Computed values

[r²SCAN] monoclinic nickel germanide (Ni₃Ge₄) (C2/m, #12): density = 7.88 g/cm³, energy above competing phases = 37 meV/atom, cohesive energy = 4.40 eV/atom, states at Fermi level = 0.41 per eV per atom
[r2SCAN+rVV10] monoclinic barium neodymium telluride (Ba₂Nd₃Te₆) (C2/m, #12): density = 5.66 g/cm³, energy above competing phases = 27 meV/atom, states at Fermi level = 0.31 per eV per atom
[r²SCAN] rhombohedral Ti₂Ni₃Cu₃ intermetallic (R32, #155): density = 7.88 g/cm³, energy above competing phases = 34 meV/atom, cohesive energy = 4.63 eV/atom, states at Fermi level = 0.47 per eV per atom
[r²SCAN] cubic thorium cadmium carbide (Th₃Cd₂C) (P4₁32, #213): density = 10.59 g/cm³, energy above competing phases = 81 meV/atom, cohesive energy = 4.82 eV/atom, states at Fermi level = 0.71 per eV per atom
[r2SCAN+rVV10] orthorhombic La₅RhIn₂ intermetallic (Pbam, #55): density = 6.75 g/cm³, energy above competing phases = 21 meV/atom, cohesive energy = 4.60 eV/atom, states at Fermi level = 0.88 per eV per atom
[r2SCAN+rVV10] monoclinic AlAsSeZn (Cc, #9): density = 4.52 g/cm³, energy above competing phases = 31 meV/atom, cohesive energy = 3.48 eV/atom
[r²SCAN] CuAl2-type diiron boride: density = 7.42 g/cm³, energy above competing phases = -28 meV/atom, cohesive energy = 5.41 eV/atom, states at Fermi level = 0.51 per eV per atom [lab value: density 7.3 g/cm³ (tetragonal)]
[r²SCAN] rhombohedral silver rhodium fluoride (Ag₆RhF₁₂) (R-3, #148): density = 5.88 g/cm³, energy above competing phases = -14 meV/atom, cohesive energy = 3.16 eV/atom, states at Fermi level = 0.30 per eV per atom
[r²SCAN] triclinic Cu₂Se₃SnTeZn (P1, #1): density = 5.74 g/cm³, energy above competing phases = 24 meV/atom, cohesive energy = 3.21 eV/atom
[r²SCAN] tetragonal silver cadmium aluminum selenide (AgCd₂AlSe₄) (I-42m, #121): density = 5.25 g/cm³, energy above competing phases = -1 meV/atom, cohesive energy = 3.09 eV/atom
[r²SCAN] ScRhSi2 (Pnma): density = 5.61 g/cm³, energy above competing phases = -32 meV/atom, cohesive energy = 5.64 eV/atom, states at Fermi level = 0.17 per eV per atom [lab value: density 5.62 g/cm³ (ordered YZn3 type, from lattice constants, X-ray diffraction)]
[r²SCAN] trigonal CaFeO₆Te (P312, #149): density = 4.80 g/cm³, cohesive energy = 4.70 eV/atom
[r²SCAN] rhombohedral lithium tin phosphide (LiSnP) (R-3m, #166): density = 4.19 g/cm³, energy above competing phases = 24 meV/atom, cohesive energy = 3.14 eV/atom, states at Fermi level = 0.04 per eV per atom
[r2SCAN+rVV10] Cs2RbAg3P2 (R-3m): density = 5.06 g/cm³, energy above competing phases = 33 meV/atom, cohesive energy = 2.75 eV/atom
[r2SCAN+rVV10] rhombohedral SbScSe₃ (R3m, #160): density = 5.24 g/cm³, energy above competing phases = 41 meV/atom, cohesive energy = 4.10 eV/atom
[r²SCAN] MgSe₄Y₂ spinel: density = 4.37 g/cm³, energy above competing phases = 2 meV/atom, cohesive energy = 4.85 eV/atom
[r²SCAN] orthorhombic lithium titanium oxide (Li₂Ti₃O₆) (Fddd, #70): density = 4.05 g/cm³, energy above competing phases = 26 meV/atom, cohesive energy = 6.11 eV/atom, states at Fermi level = 0.29 per eV per atom
[r2SCAN+rVV10] monoclinic SrNiPdBi₂ intermetallic (P2₁/m, #11): density = 9.46 g/cm³, cohesive energy = 3.75 eV/atom, states at Fermi level = 0.46 per eV per atom
[r²SCAN] marcasite-type ruthenium dinitride: density = 7.96 g/cm³, energy above competing phases = 270 meV/atom, cohesive energy = 5.03 eV/atom, states at Fermi level = 0.34 per eV per atom
[r2SCAN+rVV10] rhombohedral BI₁₂Zr₆ (R-3, #148): density = 5.58 g/cm³, energy above competing phases = -33 meV/atom, cohesive energy = 4.27 eV/atom, states at Fermi level = 0.20 per eV per atom
[r2SCAN+rVV10] tetragonal PrSbTe (P4/nmm, #129): density = 7.15 g/cm³, energy above competing phases = -109 meV/atom, states at Fermi level = 0.18 per eV per atom
[r2SCAN+rVV10] Cu3TeSe4 (Cmmm): density = 7.00 g/cm³, energy above competing phases = 128 meV/atom, cohesive energy = 3.23 eV/atom, states at Fermi level = 0.53 per eV per atom
[GGA-PBEsol] rhombohedral scandium nitride (Sc₂N) (R-3m, #166): density = 3.70 g/cm³, energy above competing phases = 17 meV/atom, states at Fermi level = 0.69 per eV per atom
[r²SCAN] monoclinic Sc₃Se₂Si (C2/c, #15): density = 4.33 g/cm³, energy above competing phases = -4 meV/atom, cohesive energy = 5.18 eV/atom, states at Fermi level = 0.32 per eV per atom
[r2SCAN+rVV10] tetragonal scandium indium sulfide (ScIn₃S₆) (I4₁/amd, #141): density = 4.13 g/cm³, energy above competing phases = 26 meV/atom, cohesive energy = 4.17 eV/atom
[r2SCAN+U] monoclinic Ca₂H₆NiO₆ (P2₁/c, #14): density = 3.13 g/cm³, energy above competing phases = 3 meV/atom
[r²SCAN] rhombohedral calcium palladium oxide (Ca₄PdO₆) (R-3c, #167): density = 4.34 g/cm³, energy above competing phases = -1 meV/atom, cohesive energy = 5.21 eV/atom
[r²SCAN] orthorhombic CaRhCu intermetallic (Imma, #74): density = 6.74 g/cm³, energy above competing phases = -20 meV/atom, cohesive energy = 4.16 eV/atom, states at Fermi level = 0.64 per eV per atom
[r²SCAN] Sc5Si2Sb2 (Cmce): density = 4.50 g/cm³, energy above competing phases = -27 meV/atom, cohesive energy = 4.82 eV/atom, states at Fermi level = 0.72 per eV per atom
[r2SCAN+D4] orthorhombic BrSTi (Pmmn, #59): density = 3.99 g/cm³, energy above competing phases = 19 meV/atom, states at Fermi level = 0.34 per eV per atom
[r2SCAN+U] orthorhombic nickel selenate (Cmcm, #63): density = 4.77 g/cm³, energy above competing phases = -79 meV/atom [lab value: density 4.808 g/cm³ (NiSO4 type, 298 K, X-ray density, X-ray powder diffraction)]
[r2SCAN+rVV10] monoclinic potassium hafnium sulfide (K₂Hf₂S₅) (C2/m, #12): density = 4.41 g/cm³, energy above competing phases = 9 meV/atom, cohesive energy = 5.17 eV/atom